Computed values

At the r²SCAN level, KMgPO4·H2O (Pc) shows a magnetic moment of 0.00 μB per atom. According to HSE06 with spin-orbit coupling where it matters, averaged at 300 K, over all directions, GaGeAs2 (P-3m1) (carriers: holes) has a HSE06 mean hole effective mass m_h* of 0.24 m₀. According to HSE06, InTaO2F4 (P21/c) has a heat of formation of -2.82 eV per atom. At the r²SCAN+rVV10 level, the (111) face of TlCu3In6SiTe13 (P1) (remark: may be polar) shows a surface energy of 0.45 J/m^2. At the strained cells' stresses (r²SCAN) level, ZnGaON (Pmc21) shows a longitudinal elastic constant supplied to AMSET of 249 GPa. According to r²SCAN, La2InO (P4/nmm) has a heat of formation of -1.79 eV per atom. According to anisotropic Eliashberg theory in r²SCAN, Sc8AsSe7 (Fm-3m) has a T_c (anisotropic Eliashberg, r2SCAN) of 2.5 K. At the r²SCAN level, the (011) face of intermetallic Hf3CoRh2Bi3 (Pnma) shows a surface energy of 0.96 J/m^2. According to an optimally tuned hybrid with spin-orbit coupling, alpha-SrCN2 (Pnma) has a theoretical bandgap energy of 6.30 eV. At the r²SCAN level, iron nickel arsenide (FeNiAs6) (Pn-3) shows a magnetic moment of 0.00 μB per atom. At the r²SCAN, of the electrons alone, at long wavelengths level, LiAl4O5(OH)3 (R3m) shows a birefringence δ of 0.057 and a refraction index of 1.694. According to r²SCAN, the (110) surface of Pb2FeTaO6 (I4mm) has a surface energy of 0.84 J/m^2. At the r²SCAN+U level, strontium nickel oxide (Sr6Ni5O15) (R-3) shows a theoretical E_g^dir of 1.25 eV. At the HSE06 level, magnesium zirconium nitride (MgZr4N6) (C2/m) shows a magnetic moment of 0.00 μB per atom. At the r²SCAN+rVV10 level, rubidium manganese telluride (Rb2Mn3Te4) (Ibam) shows a shear modulus of 12 GPa and a Young's modulus of 31 GPa. At the G0W0 from r²SCAN level, bismuth cadmium indium oxide (BiCdIn2O6) (R3) (start: r²SCAN) shows a quasiparticle renormalization factor Z at E_F from G₀W₀ on top of r²SCAN of 0.58, a reduction in band dispersion at E_F by G₀W₀ corrections to r²SCAN of -20 % and a width of the occupied bands in r²SCAN-based single-shot GW of 7.07 eV. According to r²SCAN, aluminum tin fluoride (AlSnF5) (P2/c) has a B_0 of 21 GPa. At the r²SCAN level, lead bromochloride (Pnma) (remark: without LO-TO splitting) shows a top zone-centre optical mode of 192 cm⁻¹. At the r²SCAN level, Y4ZrRuRhN (C2) (spin-orbit: if heavy) shows a 300 K resistivity of 8-nm-wide square nanowires from r2SCAN, corrected for spin-orbit interaction where applicable of 167.9 μΩ·cm. According to r²SCAN+rVV10, sodium yttrium tin telluride (NaYSnTe3) (Imm2) has a heat of formation of -1.11 eV per atom. According to r²SCAN+rVV10, the (221) face of intermetallic LiScAl2 (P4/mmm) has a surface energy of 1.30 J/m^2. According to r²SCAN, strontium yttrium telluride (SrY2Te3) (P63/mmc) has a crystal density of 5.64 g/cc, an energy relative to competing phases of 58 meV/atom, a cohesive energy per atom of 4.47 eV per atom and an electronic density of states at the Fermi level N(E_F) of 0.49 per eV per atom. At the r²SCAN level, indium niobium oxide (InNbO3) (Pm-3m) shows a magnetic moment of 0.00 μB per atom. According to r²SCAN+rVV10, GaGeSiP (Cc) has a magnetic moment of 0.00 μB per atom. According to AMSET without the carriers' screening of phonons (r²SCAN's bands fitted to HSE06's, with spin-orbit coupling), cesium lead phosphide (CsPbP) (P63mc) (temperature: 600, bands: hse06, carriers: holes, doping: 19) has a hole mobility at 600 K (AMSET) of 30 cm² V⁻¹ s⁻¹, a μ_h (AMSET, 600 K, second-best axis) of 21 cm² V⁻¹ s⁻¹, a Fröhlich scattering fraction for holes in the impurity-free crystal at 600 K of 94 %, an inverse hole lifetime due to polar phonons in the impurity-free crystal at 600 K of 96.7 per ps, a μ_p from AMSET at 600 K and 10¹⁹ holes/cm³ of 24 cm² V⁻¹ s⁻¹ and an AMSET-predicted p-type electrical conductivity at a carrier density of 10¹⁹ cm⁻³ and T = 600 K of 38 S/cm. At the r²SCAN level, lithium carbide (LiC) (Cmcm) shows a crystal density of 1.90 g/cc, an energy relative to competing phases of 158 meV/atom, a cohesive energy per atom of 4.53 eV per atom and an electronic density of states at the Fermi level N(E_F) of 0.17 per eV per atom. In the lab, LiC (orthorhombic, Immm) shows a density of 1.3 g/cm³. According to r²SCAN, Ba4YBi2SbO12 (P4/mmm) has an atomic volume of 15.8 Å³ per atom. According to Boltzmann transport with scattering in proportion to the density of states (r²SCAN's bands fitted to HSE06's, with spin-orbit coupling), BiCuTeSe (R3m) (temperature: 300, bands: hse06) has a thermopower of the undoped material at 300 K with DOS-proportional scattering of -151 μV/K. At the anisotropic Eliashberg theory in r²SCAN level, cobalt rhodium silicide (CoRhSi4) (I41/amd) (spin-orbit: if heavy) shows a r2SCAN superconducting critical temperature from the anisotropic Eliashberg equations with any spin–orbit coupling (SOC) correction applied of 2.8 K. At the r²SCANh level, KHI2 (I4/mcm) shows a heat of formation of -0.87 eV per atom. According to r²SCAN, the (131) face of intermetallic Hf2TiPt3Zn3 (Cmcm) has a surface energy of 1.83 J/m^2. According to r²SCAN, intermetallic TiGa3 (I4/mmm) has a crystal density of 6.95 g/cc, an energy relative to competing phases of 5 meV/atom, a cohesive energy per atom of 3.69 eV per atom and an electronic density of states at the Fermi level N(E_F) of 0.27 per eV per atom.